DFT results

monoclinic N4 Sc1 Ta1 Ti2 [No. 10]
functional: DFT (r2SCAN)
optical dielectric constant (real part, 633 nm): -11
ε_2 at 633 nm: 3.2

cubic Ge1 Mn2 Ti1 [No. 225]
functional: DFT (r2SCAN)
optical dielectric constant (real part, 633 nm): 0.46
ε_2 at 633 nm: 20

tetragonal Al1 Mn3 Ti2 [No. 123]
functional: DFT (r2SCAN)
optical dielectric constant (real part, 633 nm): 1.8
ε_2 at 633 nm: 17

Ca6Au2Ga [Fmmm]
functional: DFT (r2SCAN)
optical dielectric constant (real part, 633 nm): -12
ε_2 at 633 nm: 8.3

tetragonal Ag1 Ba1 Rh1 Sb2 [No. 129]
functional: r2SCAN+rVV10
optical dielectric constant (real part, 633 nm): -1.5
ε_2 at 633 nm: 8.1

hexagonal Fe3 Sn1 Ta2 [No. 194]
functional: DFT (r2SCAN)
optical dielectric constant (real part, 633 nm): 1.9
ε_2 at 633 nm: 20

cubic In1 Zn28 [No. 217]
functional: DFT (r2SCAN)
optical dielectric constant (real part, 633 nm): -41
ε_2 at 633 nm: 24

Mg6InGa [P4/mmm]
functional: DFT (r2SCAN)
optical dielectric constant (real part, 633 nm): -29
ε_2 at 633 nm: 17